First-principles data

Formula  Case  Method  Remark  Result
amorphous Si2N2O  point defect O(i), mean over sites  hybrid DFT (HSE06)  this method missed its lab check in oxides; a learned potential made the glass  Et − EV, vertical transition -1 → -2 3.38 eV; E_CBM − ε_vert(-1→-2) 1.20 eV
amorphous AlN  point defect Hf(Al), mean over sites  hybrid DFT (HSE06)  this method missed its lab check in oxides; a learned potential made the glass; only 1 of 6 sites gave a value  Et − EV, vertical transition 0 → -1 3.99 eV; E_CBM − ε_vert(0→-1) -0.38 eV
amorphous Nb2O5  interstitial O, mean over sites  hybrid DFT (HSE06)  this method missed its lab check; a learned potential made the glass; only 1 of 6 sites gave a value  Et − EV, vertical transition -1 → 0 0.05 eV; E_CBM − ε_vert(-1→0) 4.19 eV
amorphous Si4N2O5  point defect Co(Si), mean over sites  hybrid DFT (HSE06)  this method missed its lab check in oxides; a learned potential made the glass; HSE06 spreads holes too much in silica  Et − EV, vertical transition 0 → -1 2.13 eV; E_CBM − ε_vert(0→-1) 3.40 eV; Et − EV, vertical transition -1 → -2 4.23 eV; E_CBM − ε_vert(-1→-2) 1.22 eV; Et − EV, vertical transition -2 → -1 2.20 eV; E_CBM − ε_vert(-2→-1) 3.26 eV
amorphous InGaZnO4  interstitial Ni, mean over sites  hybrid DFT (HSE06)  this method missed its lab check; a learned potential made the glass  Et − EV, vertical transition +3 → +2 1.97 eV; E_CBM − ε_vert(+3→+2) 0.72 eV; Et − EV, vertical transition +1 → +2 1.20 eV; E_CBM − ε_vert(+1→+2) 1.51 eV
amorphous Al2HfO5  point defect Co(Hf), mean over sites  hybrid DFT (HSE06)  this method missed its lab check; a learned potential made the glass; only 1 of 6 sites gave a value  Et − EV, vertical transition -1 → 0 0.01 eV; E_CBM − ε_vert(-1→0) 5.52 eV; Et − EV, vertical transition -2 → -3 6.75 eV; E_CBM − ε_vert(-2→-3) -0.77 eV
amorphous Ta2O5  Cl on O's site, mean over sites  hybrid DFT (HSE06)  this method missed its lab check; a learned potential made the glass; only 1 of 6 sites gave a value  Et − EV, vertical transition -1 → 0 3.45 eV; E_CBM − ε_vert(-1→0) 1.60 eV
amorphous SiO2  point defect Pt(i), mean over sites  hybrid DFT (HSE06)  this method missed its lab check; a learned potential made the glass; HSE06 spreads holes too much in silica  Et − EV, vertical transition +2 → +1 2.86 eV; E_CBM − ε_vert(+2→+1) 4.63 eV; Et − EV, vertical transition +1 → 0 5.17 eV; E_CBM − ε_vert(+1→0) 2.32 eV; Et − EV, vertical transition 0 → +1 1.11 eV; E_CBM − ε_vert(0→+1) 6.38 eV
amorphous Si3N4  point defect Ge(Si), mean over sites  hybrid DFT (HSE06)  this method missed its lab check in oxides; a learned potential made the glass; only 1 of 6 sites gave a value  Et − EV, vertical transition 0 → +1 -0.28 eV; E_CBM − ε_vert(0→+1) 4.19 eV; Et − EV, vertical transition -1 → 0 1.56 eV; E_CBM − ε_vert(-1→0) 2.55 eV; Et − EV, vertical transition -1 → -2 4.31 eV; E_CBM − ε_vert(-1→-2) -0.20 eV
amorphous ZrO2  H on O's site, mean over sites  hybrid DFT (HSE06)  this method missed its lab check; a learned potential made the glass; only 2 of 6 sites gave a value  Et − EV, vertical transition -1 → 0 4.10 eV; E_CBM − ε_vert(-1→0) 1.21 eV
amorphous WO3  point defect P(O), mean over sites  hybrid DFT (HSE06)  this method missed its lab check; a learned potential made the glass  Et − EV, vertical transition -1 → 0 1.51 eV; E_CBM − ε_vert(-1→0) 2.27 eV
amorphous La2Si2O7  point defect C(i), mean over sites  hybrid DFT (HSE06)  this method missed its lab check; a learned potential made the glass; only 1 of 6 sites gave a value  Et − EV, vertical transition +4 → +3 4.93 eV; E_CBM − ε_vert(+4→+3) 0.60 eV
amorphous Ga2O3  point defect Cl(O), mean over sites  hybrid DFT (HSE06)  this method missed its lab check; a learned potential made the glass; only 1 of 6 sites gave a value  Et − EV, vertical transition 0 → +1 2.58 eV; E_CBM − ε_vert(0→+1) 1.14 eV
amorphous HfO2  interstitial Ru, mean over sites  hybrid DFT (HSE06)  this method missed its lab check; a learned potential made the glass  Et − EV, vertical transition +1 → 0 4.82 eV; E_CBM − ε_vert(+1→0) 0.81 eV; Et − EV, vertical transition 0 → +1 2.31 eV; E_CBM − ε_vert(0→+1) 3.30 eV
amorphous Y2O3  point defect Ta(Y), mean over sites  hybrid DFT (HSE06)  this method missed its lab check; a learned potential made the glass; only 1 of 5 sites gave a value  Et − EV, vertical transition +1 → 0 5.37 eV; E_CBM − ε_vert(+1→0) 0.04 eV
amorphous HfSiO4  vanadium at the Hf position, mean over sites  hybrid DFT (HSE06)  this method missed its lab check; a learned potential made the glass  Et − EV, vertical transition -1 → 0 1.78 eV; E_CBM − ε_vert(-1→0) 4.16 eV; Et − EV, vertical transition -1 → -2 6.05 eV; E_CBM − ε_vert(-1→-2) -0.13 eV; Et − EV, vertical transition -2 → -1 3.64 eV; E_CBM − ε_vert(-2→-1) 2.29 eV